First-principles data

Compound  Symmetry  Case  Theory  Remark  Result
Fe$_4$Pt$_3$Ni(110) surface  No. 123  slab thickness = 9.4 Å  r2SCAN  -  DOS near E$_F$ (about ±0.2 eV) 0.733 states/eV per atom; spin polarization near the Fermi level -56.29 %; maximum spin magnetic moment on a single atom 3.406 μ_B
Cu2Al  P-3m1  (10-10) surface, 3.6 Å film  r2SCAN  -  DOS near E$_F$ (about ±0.2 eV) 0.525 states/eV per atom
Cu$_3$O$_2$F$_2$(010) surface  No. 14  slab thickness = 9.0 Å  PBEsol  doubtful: the cell isn't fully relaxed  DOS near E$_F$ (about ±0.2 eV) 0.347 states/eV per atom; spin polarization near the Fermi level -57.36 %; maximum spin magnetic moment on a single atom 0.492 μ_B
CaMg$_4$Ag$_2$(001) surface  No. 136  slab thickness = 6.8 Å  PBEsol  doubtful  DOS near E$_F$ (about ±0.2 eV) 0.552 states/eV per atom
Ni$_2$CuAl$_4$  No. 38  -  PBEsol  -  DOS near E$_F$ (about ±0.2 eV) 0.366 states/eV per atom
CaZn$_3$Ga(100) surface  No. 107  slab thickness = 4.2 Å  WC  -  DOS near E$_F$ (about ±0.2 eV) 0.577 states/eV per atom
Nb$_7$Mo(100) surface  No. 139  slab thickness = 11.5 Å  HSE06  -  DOS near E$_F$ (about ±0.2 eV) 0.913 states/eV per atom
Y2PdGa  Fm-3m  -  optB88-vdW  -  DOS near E$_F$ (about ±0.2 eV) 0.695 states/eV per atom; Fermi velocity averaged over the Fermi surface 4.238 10⁵ m/s
Au$_2$Cu(001) surface  No. 139  slab thickness = 5.5 Å  r2SCAN  -  DOS near E$_F$ (about ±0.2 eV) 0.271 states/eV per atom
Pd$_4$Bi$_3$(101) surface  No. 139  slab thickness = 10.4 Å  HSE06  -  DOS near E$_F$ (about ±0.2 eV) 0.358 states/eV per atom
marcasite-type ruthenium dinitride(001) surface  -  slab thickness = 4.0 Å  WC  -  DOS near E$_F$ (about ±0.2 eV) 0.519 states/eV per atom
NbMo$_6$(0001) surface  No. 166  slab thickness = 12.7 Å  TASK  -  DOS near E$_F$ (about ±0.2 eV) 0.830 states/eV per atom
niobium disulphide  No. 166  ultrathin sheet, number of layers: 4  r2SCAN+D3(BJ)  -  DOS near E$_F$ (about ±0.2 eV) 0.608 states/eV per atom
L12 PtCu$_3$(311) surface  -  slab thickness = 6.6 Å  PBEsol  -  DOS near E$_F$ (about ±0.2 eV) 0.420 states/eV per atom
Ti4MoN4  I4/m  -  HSE06  -  DOS near E$_F$ (about ±0.2 eV) 0.203 states/eV per atom
BaAg$_2$(11-20) surface  No. 191  slab thickness = 14.4 Å  PBEsol  -  DOS near E$_F$ (about ±0.2 eV) 0.355 states/eV per atom